With RPBE, we obtain for Cd on Ru's site in hcp Ru in P63/mmc (remark: the same calculation in PBEsol missed its lab check) a relaxation volume ΔV_rel of 5.5 Å3, a dE_f/dε for biaxial strain in the (001) plane, tension positive of -109 meV/% and a strain derivative of the defect formation energy under uniaxial tension along [100] of -41 meV/%.